Relaxed structures from a DFT study of Au on Ga's site at the As core of the 30° Shockley partial in GaAs (F-43m)

They can include metastable forms and reference structures, such as a clean host or a free molecule. Learned potentials proposed many of the starting structures, and made any amorphous part.

The defect in the dipole's cell (As288AuGa287, charge +2), relaxed in r2SCAN:
576
Lattice="21.4436 -19.6645 0.9696 20.3312 19.6645 -0.8532 0 0 16.0337" pbc="T T T"
As 12.492 9.407 -0.357
Ga 28.724 10.225 -0.292
As 17.196 6.135 -0.183
As 24.153 6.121 -0.154
Ga 19.515 6.937 -0.153
Ga 26.459 6.936 -0.206
As 19.482 9.39 -0.168
As 26.427 9.387 -0.215
Ga 14.825 10.214 -0.234
Ga 21.797 10.193 -0.165
As 14.85 12.677 -0.207
Ga 24.097 13.444 -0.16
As 21.915 2.851 -0.07
Ga 17.264 3.683 -0.117
Ga 24.221 3.668 -0.096
As 21.789 12.645 -0.13
Ga 17.18 13.485 -0.139
As 24.1 15.888 -0.084
Ga 15.211 0.421 0.042
Ga 22.026 0.397 0.047
As 17.245 15.945 -0.049
Ga 19.575 16.775 -0.027
As 12.961 -0.443 0.107
Ga 26.862 -2.862 0.242
Ga 12.981 -2.903 0.266
As 29.294 -6.943 0.408
As 31.638 -3.589 0.398
Ga 10.721 -6.286 0.461
Ga 31.62 -6.073 0.499
As 10.745 -3.869 0.453
As 8.388 -7.005 0.583
Ga 6.071 -3.019 0.647
As 6.178 -0.602 0.834
Ga 33.991 -2.811 0.859
Ga 3.974 0.403 1.023
As 41.215 -0.426 1.104
Ga 38.929 0.416 1.166
As 4.264 2.849 1.241
As 34.16 -0.369 1.291
Ga 6.647 3.597 1.372
As 6.665 6.088 1.419
Ga 34.489 3.75 1.507
As 34.53 6.192 1.541
As 9.55 -0.53 1.566
Ga 8.994 6.924 1.575
Ga 11.328 10.253 1.622
As 11.438 2.843 1.705
As 32.193 2.991 1.679
As 13.696 6.144 1.726
Ga 29.91 6.998 1.673
As 29.892 9.438 1.69
Ga 13.753 3.689 1.802
As 27.625 6.133 1.79
Ga 16.021 6.951 1.806
As 16 9.408 1.784
As 22.961 9.389 1.837
Ga 18.323 10.213 1.833
Ga 25.272 10.2 1.799
As 25.263 12.652 1.827
As 18.434 2.86 1.912
As 25.385 2.853 1.913
Ga 20.748 3.67 1.922
Ga 27.683 3.678 1.853
As 20.681 6.124 1.86
Ga 22.994 6.935 1.851
As 18.333 12.671 1.869
Ga 20.651 13.483 1.884
As 23.219 -0.422 2.05
As 30.042 -0.413 1.956
Ga 11.743 0.426 2.028
Ga 25.521 0.4 2.012
As 20.698 15.941 1.971
Ga 23.012 16.767 1.956
As 16.27 -0.409 2.104
Ga 18.571 0.409 2.067
As 18.734 -16.786 2.215
Ga 21.049 -15.958 2.183
As 21.043 -3.685 2.19
Ga 16.404 -2.864 2.208
Ga 23.358 -2.874 2.195
As 21.114 -13.503 2.262
Ga 16.502 -12.666 2.316
Ga 23.437 -12.689 2.277
As 16.506 -10.215 2.336
As 23.456 -10.232 2.3
Ga 18.816 -9.404 2.295
Ga 25.783 -9.424 2.347
As 25.771 -6.965 2.314
As 18.791 -6.95 2.273
Ga 14.154 -6.149 2.342
Ga 21.105 -6.139 2.261
As 14.108 -3.693 2.288
As 28.051 -3.684 2.289
Ga 9.512 -2.92 2.349
Ga 30.37 -2.826 2.325
Ga 28.095 -6.14 2.385
Ga 32.165 0.651 2.387
As 30.452 -10.263 2.494
Ga 11.875 -9.432 2.461
As 11.858 -6.987 2.482
As 32.79 -6.935 2.538
Ga 7.235 -6.194 2.606
As 7.235 -3.745 2.644
Au 7.506 0.397 2.733
Ga 35.129 -6.151 2.755
As 35.185 -3.69 2.844
Ga 37.538 -2.89 2.931
As 2.817 -0.432 2.992
Ga 0.54 0.423 3.034
As 37.786 -0.435 3.153
Ga 35.501 0.367 3.259
As 7.903 2.794 3.42
As 35.618 2.857 3.466
As 10.189 6.104 3.612
Ga 33.381 6.994 3.562
Ga 10.216 3.628 3.66
Ga 31.087 3.846 3.692
As 31.054 6.261 3.681
Ga 12.51 6.951 3.709
As 12.501 9.421 3.655
Ga 28.736 10.227 3.713
As 14.929 2.863 3.85
As 28.845 2.858 3.845
As 17.192 6.13 3.827
Ga 26.467 6.947 3.799
As 19.489 9.397 3.84
As 26.433 9.399 3.793
Ga 14.83 10.228 3.777
Ga 21.806 10.21 3.844
As 14.844 12.691 3.805
Ga 24.125 13.488 3.845
As 21.92 2.853 3.936
Ga 17.255 3.674 3.897
Ga 24.223 3.669 3.911
As 24.161 6.124 3.853
Ga 19.513 6.939 3.857
As 21.811 12.669 3.876
Ga 17.174 13.491 3.875
As 24.172 15.95 3.924
Ga 22.061 0.401 4.044
Ga 28.914 0.376 3.981
As 17.227 15.95 3.972
Ga 19.553 16.778 3.988
As 19.764 -0.416 4.061
As 26.628 -0.426 4.059
Ga 15.037 0.416 4.071
As 22.191 -16.783 4.184
Ga 17.579 -15.96 4.232
Ga 24.529 -15.962 4.201
As 17.574 -3.686 4.209
As 24.533 -3.695 4.223
Ga 19.878 -2.869 4.184
As 12.703 -0.423 4.157
As 17.645 -13.502 4.305
As 24.594 -13.505 4.282
Ga 19.956 -12.682 4.271
As 19.971 -10.225 4.297
Ga 15.352 -9.407 4.349
Ga 22.289 -9.413 4.298
As 15.327 -6.958 4.331
As 22.269 -6.957 4.275
Ga 24.591 -6.15 4.302
Ga 17.632 -6.14 4.277
Ga 12.922 -2.871 4.275
Ga 26.85 -2.871 4.258
Ga 26.93 -12.698 4.354
As 13.051 -10.234 4.433
As 26.957 -10.233 4.365
As 29.298 -6.937 4.415
As 10.607 -3.624 4.443
As 31.656 -3.585 4.402
Ga 29.289 -9.41 4.47
Ga 10.66 -6.112 4.461
Ga 31.627 -6.07 4.505
As 8.382 -6.987 4.592
Ga 6.142 -2.84 4.674
As 6.287 -0.349 4.805
Ga 34.033 -2.847 4.854
Ga 32.249 0.647 4.87
Ga 3.996 0.438 4.996
As 41.147 -0.421 5.133
Ga 38.86 0.418 5.21
As 4.253 2.889 5.232
As 34.375 -0.433 5.287
Ga 6.625 3.688 5.318
As 6.654 6.148 5.399
Ga 34.511 3.755 5.484
As 34.54 6.194 5.547
As 32.23 2.973 5.643
Ga 8.996 6.938 5.575
Ga 11.329 10.259 5.632
As 11.411 2.807 5.741
As 13.686 6.124 5.742
Ga 29.906 7.006 5.709
As 29.892 9.444 5.707
Ga 13.74 3.661 5.83
Ga 27.675 3.682 5.831
As 27.621 6.138 5.798
Ga 16.014 6.941 5.817
As 15.998 9.401 5.79
As 22.96 9.39 5.844
Ga 18.323 10.209 5.841
Ga 25.27 10.201 5.806
As 25.254 12.654 5.838
As 18.441 2.86 5.918
As 25.379 2.853 5.922
Ga 20.752 3.671 5.929
As 20.683 6.125 5.867
Ga 22.995 6.936 5.856
As 18.338 12.668 5.873
Ga 20.656 13.486 5.888
Ga 23.019 16.781 5.945
As 16.291 -0.416 6.045
As 30.24 -0.356 5.952
Ga 18.587 0.408 6.036
Ga 25.485 0.399 6.05
As 20.706 15.944 5.97
As 23.194 -0.425 6.075
As 18.717 -16.784 6.228
Ga 21.034 -15.952 6.193
As 21.04 -3.687 6.203
Ga 16.403 -2.869 6.198
Ga 23.354 -2.877 6.207
Ga 11.615 0.394 6.243
As 21.108 -13.498 6.271
Ga 16.509 -12.663 6.321
Ga 23.431 -12.679 6.282
As 16.508 -10.214 6.347
As 23.456 -10.223 6.307
Ga 18.818 -9.404 6.305
As 18.79 -6.95 6.286
As 25.779 -6.953 6.322
Ga 14.158 -6.155 6.333
Ga 21.104 -6.141 6.272
As 14.107 -3.701 6.26
As 28.075 -3.663 6.293
Ga 30.4 -2.789 6.324
Ga 11.875 -9.432 6.431
Ga 25.784 -9.413 6.356
As 11.857 -6.987 6.412
Ga 28.106 -6.125 6.392
As 30.453 -10.252 6.502
As 32.787 -6.929 6.551
Ga 7.217 -6.184 6.606
Ga 9.515 -2.985 6.584
As 7.208 -3.732 6.67
Ga 35.125 -6.147 6.777
As 35.17 -3.686 6.881
Ga 7.315 0.463 6.922
Ga 37.517 -2.876 6.954
As 2.818 -0.417 6.959
Ga 0.545 0.43 7.017
As 9.493 -0.593 7.215
As 37.701 -0.415 7.211
Ga 35.403 0.443 7.347
As 7.764 2.861 7.348
As 35.599 2.903 7.486
As 10.159 6.089 7.62
Ga 33.375 6.997 7.566
Ga 10.156 3.611 7.652
Ga 31.09 3.727 7.678
As 31.075 6.179 7.677
Ga 12.492 6.938 7.716
As 12.494 9.412 7.662
Ga 28.72 10.233 7.716
As 28.818 2.882 7.843
As 17.199 6.136 7.835
Ga 26.46 6.937 7.809
As 19.488 9.398 7.849
As 26.427 9.389 7.799
Ga 14.827 10.216 7.784
As 14.851 12.679 7.811
Ga 29 0.436 7.917
As 14.958 2.857 7.86
As 21.916 2.85 7.946
Ga 17.268 3.684 7.904
Ga 24.222 3.669 7.92
As 24.154 6.122 7.862
Ga 19.518 6.942 7.865
Ga 21.804 10.207 7.853
As 21.802 12.664 7.886
Ga 17.18 13.488 7.879
Ga 24.111 13.479 7.856
As 24.131 15.935 7.931
As 26.7 -0.413 8.036
As 17.244 15.947 7.969
Ga 19.571 16.779 7.992
As 12.96 -0.453 8.129
As 19.723 -0.415 8.075
Ga 15.208 0.415 8.058
Ga 22.027 0.396 8.061
As 22.189 -16.777 8.185
Ga 17.577 -15.955 8.249
Ga 24.522 -15.942 8.199
As 17.558 -3.683 8.216
As 24.543 -3.688 8.229
Ga 19.865 -2.869 8.192
As 17.643 -13.498 8.317
As 24.59 -13.491 8.289
Ga 19.956 -12.68 8.283
As 19.974 -10.224 8.307
Ga 22.292 -9.411 8.309
As 15.313 -6.956 8.339
As 22.275 -6.955 8.283
Ga 17.621 -6.138 8.286
Ga 24.597 -6.145 8.31
Ga 12.981 -2.913 8.282
Ga 26.862 -2.862 8.259
Ga 26.927 -12.691 8.364
As 13.031 -10.217 8.436
As 26.955 -10.228 8.375
Ga 15.341 -9.409 8.357
As 29.294 -6.935 8.426
As 31.64 -3.586 8.416
Ga 29.287 -9.408 8.48
Ga 10.725 -6.296 8.464
Ga 31.621 -6.068 8.517
As 10.747 -3.886 8.453
As 8.385 -6.992 8.585
Ga 6.092 -2.889 8.71
Ga 33.992 -2.809 8.878
As 6.125 -0.418 8.865
Ga 3.891 0.451 9.004
As 41.199 -0.421 9.135
Ga 38.917 0.417 9.194
As 4.217 2.891 9.24
As 34.164 -0.367 9.312
Ga 6.582 3.69 9.332
As 6.64 6.146 9.415
Ga 34.491 3.751 9.525
As 34.53 6.194 9.557
Ga 8.986 6.933 9.589
Ga 11.327 10.255 9.64
As 9.569 -0.612 9.749
As 11.431 2.815 9.711
As 32.194 2.992 9.696
As 13.691 6.134 9.743
Ga 29.911 6.995 9.683
As 29.893 9.435 9.694
Ga 13.747 3.678 9.821
As 27.625 6.132 9.805
Ga 16.018 6.946 9.824
As 15.999 9.405 9.801
Ga 25.27 10.2 9.813
As 25.26 12.652 9.839
As 18.438 2.858 9.93
As 25.385 2.852 9.929
Ga 20.75 3.67 9.939
Ga 27.683 3.676 9.868
As 20.681 6.124 9.877
Ga 22.994 6.935 9.867
As 22.96 9.389 9.853
Ga 18.323 10.213 9.85
As 18.335 12.672 9.886
Ga 20.654 13.486 9.901
As 30.043 -0.412 9.973
Ga 25.521 0.399 10.028
As 20.703 15.944 9.987
Ga 23.018 16.773 9.965
As 16.28 -0.414 10.114
As 23.219 -0.424 10.065
Ga 11.758 0.398 10.062
Ga 18.578 0.407 10.08
As 18.728 -16.784 10.234
Ga 21.04 -15.952 10.202
As 21.043 -3.686 10.206
Ga 16.408 -2.868 10.222
Ga 23.358 -2.877 10.212
As 21.11 -13.498 10.282
Ga 16.503 -12.666 10.334
Ga 23.431 -12.681 10.298
As 23.454 -10.226 10.32
Ga 18.816 -9.405 10.313
As 18.79 -6.951 10.29
As 25.77 -6.96 10.334
Ga 21.105 -6.141 10.279
As 14.115 -3.703 10.3
As 28.051 -3.682 10.307
Ga 30.37 -2.825 10.343
As 16.505 -10.215 10.353
Ga 25.78 -9.417 10.369
Ga 14.157 -6.157 10.355
Ga 28.095 -6.138 10.404
Ga 9.548 -3.003 10.385
Ga 32.167 0.652 10.406
As 30.45 -10.256 10.511
Ga 11.878 -9.442 10.471
As 11.863 -7 10.486
As 32.79 -6.933 10.556
Ga 7.231 -6.2 10.61
As 7.245 -3.756 10.654
Ga 35.129 -6.15 10.773
Ga 7.486 0.417 10.754
As 35.186 -3.689 10.863
Ga 37.538 -2.889 10.951
As 2.819 -0.427 11.005
Ga 0.541 0.424 11.063
As 37.786 -0.435 11.182
Ga 35.501 0.369 11.284
As 7.8 2.82 11.315
As 35.618 2.859 11.486
Ga 10.175 3.589 11.639
As 10.166 6.073 11.623
Ga 33.38 6.995 11.58
Ga 31.086 3.848 11.708
As 31.052 6.263 11.696
Ga 12.493 6.932 11.722
As 12.493 9.407 11.67
Ga 28.739 10.212 11.72
As 17.191 6.128 11.843
Ga 26.466 6.944 11.814
As 26.432 9.394 11.805
Ga 14.823 10.22 11.793
As 14.842 12.685 11.822
As 14.931 2.857 11.865
As 28.844 2.858 11.862
Ga 17.256 3.672 11.913
Ga 24.224 3.667 11.927
As 24.161 6.121 11.868
Ga 19.512 6.937 11.873
As 19.487 9.394 11.856
Ga 21.804 10.206 11.861
As 21.811 12.664 11.892
Ga 17.173 13.488 11.892
Ga 24.126 13.478 11.862
As 24.174 15.936 11.933
Ga 28.913 0.376 11.998
As 21.921 2.851 11.952
As 17.23 15.948 11.989
Ga 19.557 16.775 12.005
As 19.766 -0.418 12.077
As 26.627 -0.426 12.076
Ga 15.065 0.411 12.086
Ga 22.062 0.399 12.06
As 22.184 -16.781 12.202
Ga 24.516 -15.952 12.222
As 17.575 -3.687 12.226
As 24.532 -3.697 12.242
Ga 19.88 -2.871 12.2
As 12.747 -0.438 12.17
Ga 17.58 -15.96 12.254
As 17.644 -13.501 12.326
As 24.589 -13.499 12.306
Ga 19.957 -12.682 12.294
As 19.97 -10.225 12.318
Ga 22.289 -9.414 12.322
As 15.326 -6.959 12.35
As 22.269 -6.958 12.295
Ga 24.591 -6.152 12.324
Ga 17.632 -6.141 12.294
Ga 12.941 -2.888 12.293
Ga 26.85 -2.871 12.276
Ga 26.924 -12.692 12.381
As 26.956 -10.23 12.388
Ga 15.35 -9.409 12.367
As 29.298 -6.936 12.433
As 31.656 -3.586 12.42
As 13.049 -10.233 12.452
Ga 29.288 -9.41 12.49
Ga 10.675 -6.152 12.476
Ga 31.627 -6.07 12.523
As 10.64 -3.678 12.466
As 8.388 -7.009 12.59
Ga 6.159 -2.91 12.706
As 6.394 -0.451 12.814
Ga 34.032 -2.847 12.872
Ga 32.246 0.649 12.89
Ga 4.084 0.41 12.964
As 41.165 -0.425 13.165
Ga 38.873 0.417 13.237
As 4.255 2.863 13.238
As 34.371 -0.433 13.307
Ga 6.61 3.654 13.329
As 6.656 6.119 13.413
Ga 34.509 3.757 13.503
As 34.537 6.197 13.567
Ga 8.992 6.925 13.592
Ga 11.326 10.253 13.647
As 11.394 2.799 13.737
As 32.228 2.975 13.661
Ga 29.905 7.006 13.727
As 29.89 9.443 13.725
Ga 13.728 3.658 13.835
Ga 27.675 3.682 13.848
As 13.68 6.12 13.755
As 27.62 6.137 13.815
Ga 16.01 6.938 13.831
As 15.995 9.398 13.806
Ga 25.267 10.187 13.821
As 18.441 2.858 13.934
As 25.379 2.853 13.939
Ga 20.752 3.668 13.945
As 20.682 6.122 13.883
Ga 22.994 6.929 13.872
As 22.957 9.382 13.86
Ga 18.321 10.206 13.857
As 25.252 12.635 13.853
As 18.337 12.666 13.89
Ga 20.657 13.482 13.904
As 30.238 -0.356 13.969
As 20.711 15.941 13.985
Ga 23.03 16.769 13.956
As 16.301 -0.417 14.067
As 23.193 -0.425 14.094
Ga 18.594 0.407 14.055
Ga 25.484 0.399 14.067
As 18.723 -16.785 14.249
Ga 21.043 -15.957 14.219
As 21.039 -3.686 14.222
Ga 16.409 -2.87 14.218
Ga 23.353 -2.876 14.225
Ga 11.65 0.392 14.223
As 21.111 -13.502 14.294
Ga 16.507 -12.662 14.34
Ga 23.435 -12.687 14.313
As 23.458 -10.229 14.331
Ga 18.816 -9.403 14.324
As 25.78 -6.96 14.344
As 18.788 -6.949 14.305
Ga 21.102 -6.14 14.291
As 14.115 -3.704 14.285
As 28.074 -3.664 14.311
Ga 30.398 -2.789 14.341
As 16.506 -10.212 14.366
Ga 25.787 -9.423 14.384
As 11.859 -6.991 14.444
Ga 14.159 -6.157 14.354
Ga 28.106 -6.127 14.41
As 30.452 -10.263 14.517
Ga 11.875 -9.435 14.456
As 32.786 -6.934 14.566
Ga 7.231 -6.248 14.618
Ga 9.53 -3.038 14.58
As 7.234 -3.819 14.673
Ga 35.124 -6.15 14.792
As 35.17 -3.688 14.897
Ga 37.518 -2.879 14.97
As 2.908 -0.433 14.964
Ga 0.607 0.416 15.036
Ga 7.354 0.39 14.952
As 9.541 -0.633 15.11
As 37.701 -0.418 15.227
Ga 35.404 0.443 15.363
As 7.768 2.807 15.356
As 35.6 2.903 15.504
As 10.157 6.075 15.634
Ga 33.373 6.999 15.587
Ga 10.155 3.592 15.669
Ga 31.088 3.73 15.697
As 31.072 6.182 15.697
Ga 12.488 6.933 15.731
Ga 28.999 0.437 15.934
As 14.951 2.86 15.871
As 28.816 2.882 15.861
As 19.722 -0.414 16.097
As 26.699 -0.413 16.053
As 22.211 -16.789 16.207
Ga 24.552 -15.978 16.233
As 17.558 -3.681 16.239
As 24.542 -3.688 16.247
Ga 19.866 -2.867 16.211
Ga 17.578 -15.955 16.267
As 17.643 -13.498 16.335
As 24.603 -13.52 16.312
Ga 19.956 -12.681 16.302
As 19.973 -10.224 16.325
Ga 22.291 -9.411 16.327
As 22.275 -6.955 16.301
Ga 17.62 -6.136 16.305
Ga 24.597 -6.145 16.328
Ga 26.945 -12.733 16.394
As 26.962 -10.258 16.399
Ga 15.339 -9.407 16.377
As 15.311 -6.953 16.362
As 13.029 -10.215 16.461
Ga 29.287 -9.418 16.496
